First-principles data

Within LAK, YZnGe (P6<sub>3</sub>/mmc) (r2SCAN-relaxed structure) is found to have a Sharvin conductance per unit area through the (0001) plane of 0.135 ×10¹⁵ S/m², a Sharvin conductance per unit area through the (10-10) plane of 0.204 ×10¹⁵ S/m², a Sharvin conductance per unit area through the (11-20) plane of 0.203 ×10¹⁵ S/m² and a Sharvin conductance per unit area through the (10-11) plane of 0.204 ×10¹⁵ S/m². Within PBEsol, B2 ScAg (remark: not checked against measurements) is found to have a Sharvin conductance per unit area through the (001) plane of 0.673 ×10¹⁵ S/m², a Sharvin conductance per unit area through the (110) plane of 0.746 ×10¹⁵ S/m², a Sharvin conductance per unit area through the (111) plane of 0.776 ×10¹⁵ S/m² and a ballistic conductance per area, mean over all planes of 0.742 ×10¹⁵ S/m². RbAgF<sub>3</sub> (I4/mcm) (r2SCAN-relaxed structure) was studied in LAK, where its Sharvin conductance per unit area through the (001) plane equals 0.266 ×10¹⁵ S/m², its Sharvin conductance per unit area through the (100) plane equals 0.189 ×10¹⁵ S/m², its Sharvin conductance per unit area through the (110) plane equals 0.175 ×10¹⁵ S/m², its Sharvin conductance per unit area through the (101) plane equals 0.228 ×10¹⁵ S/m² and its Sharvin conductance per unit area through the (111) plane equals 0.214 ×10¹⁵ S/m². β-Pd<sub>2</sub>As (r2SCAN-relaxed structure) was studied in r2SCAN, where its Sharvin conductance per unit area through the (0001) plane equals 0.492 ×10¹⁵ S/m², its Sharvin conductance per unit area through the (10-10) plane equals 0.525 ×10¹⁵ S/m², its Sharvin conductance per unit area through the (11-20) plane equals 0.529 ×10¹⁵ S/m² and its Sharvin conductance per unit area through the (10-11) plane equals 0.499 ×10¹⁵ S/m². NiPdTe (Pnma) (crystal structure from r²SCAN, cell edges b, c, a in order of increasing length) was studied in HSE06, where its Sharvin conductance per unit area through the (001) plane equals 0.403 ×10¹⁵ S/m², its Sharvin conductance per unit area through the (100) plane equals 0.388 ×10¹⁵ S/m², its Sharvin conductance per unit area through the (010) plane equals 0.577 ×10¹⁵ S/m², its Sharvin conductance per unit area through the (110) plane equals 0.537 ×10¹⁵ S/m², its Sharvin conductance per unit area through the (101) plane equals 0.397 ×10¹⁵ S/m² and its Sharvin conductance per unit area through the (011) plane equals 0.519 ×10¹⁵ S/m². Within LAK, Lu<sub>2</sub>Zn<sub>17</sub> (R-3m) (r2SCAN-relaxed structure) is found to have a Sharvin conductance per unit area through the (0001) plane of 0.382 ×10¹⁵ S/m², a Sharvin conductance per unit area through the (10-10) plane of 0.377 ×10¹⁵ S/m², a Sharvin conductance per unit area through the (11-20) plane of 0.373 ×10¹⁵ S/m² and a Sharvin conductance per unit area through the (10-11) plane of 0.383 ×10¹⁵ S/m². AuCd<sub>3</sub> (P6<sub>3</sub>cm) (r2SCAN-relaxed structure) was studied in r2SCAN, where its Sharvin conductance per unit area through the (0001) plane equals 0.413 ×10¹⁵ S/m², its Sharvin conductance per unit area through the (10-10) plane equals 0.474 ×10¹⁵ S/m², its Sharvin conductance per unit area through the (11-20) plane equals 0.488 ×10¹⁵ S/m² and its Sharvin conductance per unit area through the (10-11) plane equals 0.474 ×10¹⁵ S/m². BaMg<sub>2</sub>Si<sub>2</sub> (I4/mmm) (r2SCAN-relaxed structure) was studied in HSE06, where its Sharvin conductance per unit area through the (001) plane equals 0.0851 ×10¹⁵ S/m², its Sharvin conductance per unit area through the (100) plane equals 0.106 ×10¹⁵ S/m², its Sharvin conductance per unit area through the (110) plane equals 0.107 ×10¹⁵ S/m², its Sharvin conductance per unit area through the (101) plane equals 0.106 ×10¹⁵ S/m² and its Sharvin conductance per unit area through the (111) plane equals 0.106 ×10¹⁵ S/m². Within r2SCAN with spin–orbit coupling, LaAuSb<sub>2</sub> (P4/nmm) (r2SCAN-relaxed structure) (remark: without dispersion, so weakly bound layers or chains may lie too far apart) is found to have a Sharvin conductance per unit area through the (001) plane of 0.0787 ×10¹⁵ S/m², a Sharvin conductance per unit area through the (100) plane of 0.379 ×10¹⁵ S/m², a Sharvin conductance per unit area through the (110) plane of 0.320 ×10¹⁵ S/m², a Sharvin conductance per unit area through the (101) plane of 0.351 ×10¹⁵ S/m² and a Sharvin conductance per unit area through the (111) plane of 0.308 ×10¹⁵ S/m². Sc<sub>5</sub>Re<sub>2</sub>C<sub>7</sub> (Cmmm) (r2SCAN-relaxed structure, c < a < b) was studied in r2SCAN, where its Sharvin conductance per unit area through the (001) plane equals 0.266 ×10¹⁵ S/m², its Sharvin conductance per unit area through the (100) plane equals 0.362 ×10¹⁵ S/m², its Sharvin conductance per unit area through the (010) plane equals 0.0873 ×10¹⁵ S/m², its Sharvin conductance per unit area through the (110) plane equals 0.319 ×10¹⁵ S/m², its Sharvin conductance per unit area through the (101) plane equals 0.297 ×10¹⁵ S/m² and its Sharvin conductance per unit area through the (011) plane equals 0.262 ×10¹⁵ S/m². Within HSE06, Ti<sub>2</sub>Pd<sub>3</sub> (Cmcm) (crystal structure from r²SCAN, lattice constants ordered c < b < a) is found to have a Sharvin conductance per unit area through the (001) plane of 0.460 ×10¹⁵ S/m², a Sharvin conductance per unit area through the (100) plane of 0.335 ×10¹⁵ S/m², a Sharvin conductance per unit area through the (010) plane of 0.455 ×10¹⁵ S/m², a Sharvin conductance per unit area through the (110) plane of 0.446 ×10¹⁵ S/m², a Sharvin conductance per unit area through the (101) plane of 0.453 ×10¹⁵ S/m² and a Sharvin conductance per unit area through the (011) plane of 0.463 ×10¹⁵ S/m². Within r2SCAN, Pt<sub>5</sub>Al<sub>3</sub> (Pbam) (r2SCAN-relaxed structure, c < a < b) is found to have a Sharvin conductance per unit area through the (111) plane of 0.351 ×10¹⁵ S/m².